{"formula": "monoclinic ZrO2", "sg": "P21/c, monoclinic", "case": "Nb_{Zr}-Ga_{Zr} associate, charge +1, spin 1/2, about C1 symmetry, nucleus: Zr with 7 O at 2.04 to 2.27 Å, 2.27 Å from the atom with the most spin", "xc": "HSE06", "remark": "a lower, rearranged state exists; the isotropic part is numerically unsure by about 3 MHz; the isotropic part lacks core polarization", "⁹¹Zr Fermi contact term A_iso [MHz]": 9.53}